Ag2ZnSiS4 (Pc) | the study of doping limits (r2SCAN, against HSE06's band edges) | lowest Fermi level attainable by p-type doping, referenced to the VBM 0.30 eV | n-type doping limit below the conduction band minimum 1.17 eV | lower of the n-type and p-type doping limits 0.30 eV
NaCuTe (P6_3/mmc, #194) | the study of doping limits (r2SCAN+rVV10, against HSE06's band edges) | lowest Fermi level attainable by p-type doping, referenced to the VBM -1.06 eV | n-type doping limit below the conduction band minimum 1.56 eV
KNaTaNbO6 (P4_2mc, #105) | the study of doping limits (r2SCAN, against HSE06's band edges) | lowest Fermi level attainable by p-type doping, referenced to the VBM 1.17 eV | n-type doping limit below the conduction band minimum -0.66 eV
BaAgScTe3 (Cmcm) | the study of doping limits (r2SCAN+rVV10, against HSE06's band edges) | lowest Fermi level attainable by p-type doping, referenced to the VBM -0.48 eV | n-type doping limit below the conduction band minimum 0.58 eV